| crystal | space group | system | observed | functional | remark | result |
|---|---|---|---|---|---|---|
| thallium gallium aluminum phosphide TlGa3Al2P6 | P3m1, No. 156 | - | - | r²SCAN | - | average volume per atom 21.4 A^3/atom |
| FrBe2BO3F2 | R32, No. 155 | +2% (0001) biaxial strain | - | DD-r2SCANH | - | calculated lowest direct bandgap 10.06 eV |
| ordered ZrSe1.75S0.25 | Cm, No. 8 | - | - | LDA | doubtful: it includes the strain energy of another functional's geometry | excess enthalpy over a mechanical mixture of P63mc ZrS2 and P63mc ZrSe2 0.953 meV atom⁻¹ |
| AlGeSi6 | R3, No. 146 | - | - | PET-OMat-S (machine-learned potential) | - | average volume per atom 19.2 A^3/atom |
| w-AlN | - | - | a = 3.112, c = 4.982 Å (300 K), density 3.26 g/cm³ (wurtzite, 300 K) | r²SCAN | - | lattice constant a 3.107 angstrom; lattice parameter c 4.978 angstrom; mass per unit volume 3.271 g/cm^3; average nearest-neighbor distance 1.888 angstrom; minimum first-shell distance around N 1.888 angstrom; longest N–X distance (X = first-shell neighbor) 1.900 angstrom |
| AuPS2 | Cm, No. 8 | uniaxial strain ∥ [001]: +0.8% | - | r2SCAN+D3(BJ) | - | elastic strain energy 0.221 meV atom⁻¹; stress along the uniaxial loading direction (positive for tension) 0.416 GPa |
| Hg4SiGe3Te4 | P3m1, No. 156 | -2.25% (0001) biaxial strain | - | LDA | - | density of electronic states g(E) within roughly 0.4 eV on either side of the Fermi level 0.263 states/eV per atom; half-trace of the in-plane stress tensor (compression negative) -1.312 GPa |
| NaICl6 | R-3, No. 148 | - | - | PBEsol+SOC | without LO-TO splitting | maximum zone-center phonon frequency (no LO-TO splitting) 280 cm^-1 |
| HgZnSSe | R3m, No. 160 | -1% (0001) biaxial strain | - | r2SCANh | - | average volume per atom 23.9 A^3/atom |
| VIr3Al2 intermetallic | P4/mmm, No. 123 | - | - | r²SCAN | - | lattice constant a 2.869 angstrom; lattice parameter c 9.858 angstrom; mass per unit volume 13.95 g/cm^3; average nearest-neighbor distance 2.593 angstrom; mean interatomic distance between vanadium and its 12 nearest neighbouring atoms 2.743 angstrom |
| Zn3S2Se | P3m1, No. 156 | +3% (0001) biaxial strain | - | PBE0@PBE | - | calculated E_g 3.33 eV |
| W3Mo6MnCr2 intermetallic | Imm2, No. 44 | - | - | optPBE-vdW | - | enthalpy of formation 0.06 eV/atom |
| Na2TeI6 | P-31m, No. 162 | - | - | HSE06+D3 | - | lowest zone-centre optic mode frequency (negative when imaginary) 22.15 cm^-1 |
| MgPb2SnS4 | C2/m | - | - | PBEsol | - | mass per unit volume 6.130 g/cm^3; average nearest-neighbor distance 2.735 angstrom; lattice constant a 13.43 angstrom; unit-cell parameter b 4.013 angstrom; lattice parameter c 7.009 angstrom; β angle of the conventional unit cell 100.4 ° |
| scandium indium yttrium nitride Sc2InYN4 | Cmmm, No. 65 | - | - | LDA | - | electron band mass 0.27 m_e |
| cadmium mercury sulfide CdHg2S3 | I-4m2, No. 119 | - | - | PBEsol | - | VRH shear modulus G 16.30 GPa; VRH Young's modulus 44.89 GPa; elastic stiffness constant C11 88.78 GPa; elastic stiffness constant C12 38.74 GPa; elastic stiffness constant C13 54.72 GPa; elastic stiffness constant C33 71.59 GPa |
| La2PTe | R-3m, No. 166 | - | - | PBEsol | - | elastic stiffness constant C13 54.24 GPa; elastic stiffness constant C33 103.2 GPa; elastic stiffness constant C44 56.71 GPa; unscreened plasma energy averaged over polarisation directions 3.517 eV; Drude plasma frequency for light polarized in the basal plane 3.847 eV; unscreened plasma frequency along c 2.741 eV |
| LiInRuH6 | P312 | - | - | r²SCAN | - | calculated E_g 2.25 eV |
| AlPGeS | P3m1 | on the lattice of AlPSiS | - | LDA | without LO-TO splitting | maximum zone-center phonon frequency (no LO-TO splitting) 462 cm^-1 |
| WMoTe4 | P-6m2 | - | - | rVV10 | - | largest normal-mode wavenumber at the simulation cell's Brillouin-zone center 272.3 cm^-1 |
| Ta2WNb2 intermetallic | I4mm, No. 107 | - | - | PBEsol | - | average volume per atom 17.1 A^3/atom |
| Hf3N2 | R3m | - | - | r²SCAN | - | electron-phonon resistivity at 300 K 80.7 μΩ·cm |
| zirconium selenide ZrSe3 | P21/m, No. 11 | +3% biaxial strain in (001), no Poisson relaxation | - | r2SCAN+D3(BJ) | - | lowest zone-centre optic mode frequency (negative when imaginary) 48.14 cm^-1 |
| KGaSnSeS3 | P1, No. 1 | - | - | HSE06 | - | mass per unit volume 3.224 g/cm^3; average nearest-neighbor distance 2.441 angstrom; lattice constant a 6.483 angstrom; unit-cell parameter b 6.539 angstrom; lattice parameter c 6.604 angstrom; average distance from the Sn site to its 4 nearest neighbors 2.446 angstrom |
| ordered Mg0.75Hg0.25S | P-43m, No. 215 | at a pressure of 3 GPa | - | PBEsol | - | average volume per atom 22.1 A^3/atom |
| In5P2As3 | I-4m2 | - | - | GFN1-xTB (tight binding) | - | VRH shear modulus G 17.50 GPa; VRH Young's modulus 47.75 GPa; elastic stiffness constant C11 86.18 GPa; elastic stiffness constant C12 38.68 GPa; elastic stiffness constant C13 50.40 GPa; elastic stiffness constant C33 75.58 GPa |
| ScZrRh2 intermetallic | P4/mmm, No. 123 | - | - | MACE-MPA-0 (machine-learned potential) | - | bulk elastic modulus 141 GPa |
| Ca2Cu4Te3Se | Cm, No. 8 | at a pressure of 6 GPa | - | rev-vdW-DF2 | - | average volume per atom 21.1 A^3/atom |
| InAl3N3Sb | P3m1, No. 156 | - | - | r²SCAN | - | density of electronic states g(E) within roughly 0.2 eV on either side of the Fermi level 0.135 states/eV per atom |
| HgZn2S2Te | P3m1, No. 156 | - | - | HISS | - | electron band mass 0.12 m_e |
| ordered Hg0.25Zn0.75S | Cm, No. 8 | at a pressure of 2 GPa | - | Stillinger-Weber (force field) | - | lowest zone-centre optic mode frequency (negative when imaginary) 70.74 cm^-1 |
| ordered PbGe0.5Sn0.5 | Pmm2, No. 25 | - | - | HSE06 | - | lowest zone-centre optic mode frequency (negative when imaginary) 16.74 cm^-1 |